{"formula": "Be8PbGe7P16", "sg": "P-4", "case": "(100) surface", "xc": "r2SCAN", "surface energy [J/m2]": 1.04}
{"formula": "Al2WO6", "sg": "P321", "case": "(10-11) surface", "xc": "r2SCAN", "surface energy [J/m2]": 1.06}
{"formula": "ZrZn3Al4", "sg": "P4/mmm", "case": "(111) face", "xc": "r2SCAN", "surface energy [J/m2]": 1.15}
{"formula": "Sr2Ca3LaCu2Zn4Si6", "sg": "C2/m", "case": "(132) surface", "xc": "r2SCAN", "surface energy [J/m2]": 0.97}
{"formula": "Na2Ta5N8", "sg": "P2/m", "case": "(11-3) surface", "xc": "r2SCAN", "surface energy [J/m2]": 1.06}
{"formula": "HgZnTe2", "sg": "I-42d", "case": "(110) surface", "xc": "r2SCAN", "surface energy [J/m2]": 0.22}
{"formula": "Mg3V2O8 (magnesium orthovanadate)", "sg": "R-3m", "case": "(12-32) face", "xc": "r2SCAN", "remark": "perhaps lowered by a distortion", "surface energy [J/m2]": 1.19}
{"formula": "Fe3Co5", "sg": "Cmmm", "case": "(001) face", "xc": "r2SCAN", "surface energy [J/m2]": 2.55}